{"compound": "Sr2Sn2Bi", "space_group": "Cmmm", "method": "PBEsol", "electronic density of states near the Fermi level (within about 0.2 eV) [states/eV per atom]": 0.369}
{"compound": "CrAl₂", "space_group": "#191", "method": "OFR2", "electronic density of states near the Fermi level (within about 0.2 eV) [states/eV per atom]": 0.662}